Formula; System; Functional; Remark; gas-phase mole fraction at the 1 Torr saturation temperature
gaseous Al2(C5H10N)2(Me)4 in the saturated vapor over solid Al2(C5H10N)2(Me)4 (C5H10N has SMILES [NH-]C1CCCC1); molecular crystal, space group P41212, 4 formula units per primitive cell; rev-vdW-DF2; "this method missed its lab check on differences between like compounds; melting and decomposition are ignored; this method overstates metal-organics' vapor pressures, on average over tenfold; this functional's sublimation energies depend on the pseudopotentials"; 1
gaseous Er2(OtBu)2(C5H5)4 in the saturated vapor over solid Er2(OtBu)2(C5H5)4; molecular crystal, space group P21/c, 2 formula units per primitive cell; r2SCAN+rVV10//rev-vdW-DF2; "the same calculation in rev-vdW-DF2 missed its lab check on differences between like compounds; melting and decomposition are ignored; a very soft mode may overstate the entropy and pressure"; 0.037
gaseous Mn2(C7H12N3)2(C5H5)2 in the saturated vapor over solid Mn2(C7H12N3)2(C5H5)2 (C7H12N3 has SMILES C1CN=C2[N-]CCCN2C1); molecular crystal, space group P-1, 1 formula unit per primitive cell; PBE0-D4//rev-vdW-DF2; "the same calculation in rev-vdW-DF2 missed its lab check on differences between like compounds; melting and decomposition are ignored; this method overstates metal-organics' vapor pressures, on average over tenfold; the crystal's bond lengths may be wrong, to judge by measurements; a very soft mode may overstate the entropy and pressure"; 0.93
gaseous InC12H33OSi3 in the saturated vapor over solid In2(C4H11OSi)2(CH2SiMe3)4 (C4H11OSi has SMILES C[Si](C)(C)C[O-], CH2SiMe3 has SMILES C[Si](C)(C)[CH2-]); molecular crystal, P-1 symmetry, primitive-cell Z = 2, hypothetical structure with the Ga analogue as template; r2SCAN+rVV10//rev-vdW-DF2; "the same calculation in rev-vdW-DF2 missed its lab check on differences between like compounds; melting and decomposition are ignored; a very soft mode may overstate the entropy and pressure"; 3.5e-06
gaseous Bi2(Et)4 in the saturated vapor over solid Bi2(Et)4; molecular crystal, space group P21/c, 2 formula units per primitive cell; r2SCAN+rVV10//rev-vdW-DF2; "the same calculation in rev-vdW-DF2 missed its lab check on differences between like compounds; melting and decomposition are ignored"; 1
gaseous AlC5H12N in the saturated vapor over solid Al2(C5H10N)2H4 (C5H10N has SMILES C1CC[N-]CC1); P21/c molecular crystal with 2 formula units in the primitive unit cell; PBE0-D4//rev-vdW-DF2; "the same calculation in rev-vdW-DF2 missed its lab check on differences between like compounds; melting and decomposition are ignored; this method overstates metal-organics' vapor pressures, on average over tenfold"; 2.2e-12
gaseous Be2Cl4 in the saturated vapor over solid BeCl2; framework structure with I41/acd symmetry and 16 formula units per primitive cell; rev-vdW-DF2; "this method missed its lab check on differences between like compounds; melting and decomposition are ignored; this functional's sublimation energies depend on the pseudopotentials"; 0.13
gaseous Ti2(OiPr)4Cl4 in the saturated vapor over solid Ti2(OiPr)4Cl4; P21/c molecular crystal with 2 formula units in the primitive unit cell; rev-vdW-DF2; "this method missed its lab check on differences between like compounds; melting and decomposition are ignored; this method overstates metal-organics' vapor pressures, on average over tenfold; a very soft mode may overstate the entropy and pressure; this functional's sublimation energies depend on the pseudopotentials"; 1.8e-07
gaseous Zn2(C9H18NO)2(Et)2 in the saturated vapor over solid Zn2(C9H18NO)2(Et)2 (C9H18NO has SMILES CC1(C)CCCC(C)(C)N1[O-]); molecular crystal, space group P-1, 1 formula unit per primitive cell, idealized ordered version of a disordered crystal; r2SCAN+rVV10//rev-vdW-DF2; "the same calculation in rev-vdW-DF2 missed its lab check on differences between like compounds; melting and decomposition are ignored"; 0.94
gaseous CuC14F21H12O8P2 in the saturated vapor over solid Cu2(C6H6F9O3P)4(O2CCF3)2 (C6H6F9O3P has SMILES FC(F)(F)COP(OCC(F)(F)F)OCC(F)(F)F); ordered model of a disordered molecular solid, P21/c symmetry, primitive-cell Z = 2; rev-vdW-DF2; "this method missed its lab check on differences between like compounds; melting and decomposition are ignored; this method overstates metal-organics' vapor pressures, on average over tenfold; a very soft mode may overstate the entropy and pressure; this functional's sublimation energies depend on the pseudopotentials"; 0.90
gaseous Mg2(C8H11N2)2(tBu)2 in the saturated vapor over solid Mg2(C8H11N2)2(tBu)2 (C8H11N2 has SMILES CC(C)N=Cc1ccc[n-]1); molecular solid, space group: P-1, formula units per primitive cell: 1; PBE0-D4//rev-vdW-DF2; "the same calculation in rev-vdW-DF2 missed its lab check on differences between like compounds; melting and decomposition are ignored; this method overstates metal-organics' vapor pressures, on average over tenfold"; 0.73